| Formula | Symmetry | Functional | Remark | Magnetic moment [μB/atom] |
|---|---|---|---|---|
| ThSc8CsGe2N6 | Pmmn | r²SCAN | - | 0.00 |
| Ta4Al4NdSr7O24 | P-43m | r²SCAN | 4f moments left out | 0.00 |
| wurtzite ZnS | P63mc | HSE06+D3 | - | 0.00 |
| WAu2Ba4O6 | P-3m1 | r²SCAN | - | 0.00 |
| K2ZrO4 | Cmcm | r²SCAN | - | 0.00 |
| Ag3Mg2O2(AsO4) | Cm | r²SCAN | - | 0.00 |
| Ga4Cd2Y3Ge2 | P-3m1 | r²SCAN | - | 0.00 |
| Mn13Li8O32 | R32 | r²SCAN | the magnetic order is undecided | 0.66 |
| NiTaAs2 | Pnma | r²SCAN | - | 0.00 |
| SnMg2S4 | Pnma | r²SCAN | - | 0.00 |
| TaSc2C2N | P-3m1 | r²SCAN | - | 0.00 |
| Cd2NiB2F14 | P-3 | r2SCAN+rVV10 | - | 0.00 |
| Sr2Bi2O2S3 | C2/m | r²SCAN | - | 0.00 |
| Zn12Mg4AcNaN12 | P3 | HSEsol | - | 0.00 |
| HfSc3As4 | Pm-3m | r²SCAN | - | 0.00 |
| MgBaSb | P4/nmm | r²SCAN | - | 0.31 |
| FeCo3Al2 | P-3m1 | r²SCAN | - | 0.85 |
| TlBi8Ga14IrO36 | P2 | r2SCANh | - | 0.00 |
| Sr3B8O13F4 | Cm | r²SCAN | - | 0.00 |
| luzonite-type Ga3InAs4 | - | r2SCAN+rVV10 | - | 0.00 |
| Y3O4I | P4/mmm | r²SCAN | - | 0.00 |
| Ni2Se | P4/nmm | revTPSS | - | 0.00 |
| Cr2MoO6 | P-421m | r2SCAN+U | - | 0.67 |
| Sn6Fe6Sc | P6/mmm | r²SCAN | - | 0.00 |
| Au7Y2Cs | R-3m | r²SCAN | - | 0.00 |
| Re2GaAlSi2 | Pmma | r²SCAN | - | 0.00 |
| MoTh2N3 | Immm | r²SCAN | the magnetic order is undecided | 0.00 |
| ScRbO2 | P63/mmc | r2SCAN+rVV10 | - | 0.00 |
| chalcopyrite BeSiAs2 | I-42d | B3LYP | - | 0.00 |
| WMg3O6 | R-3 | r²SCAN | - | 0.00 |
| HgBaSe2 | Pca21 | r2SCAN+rVV10 | - | 0.00 |
| TlGeCl3 | Pna21 | r2SCAN+rVV10 | - | 0.00 |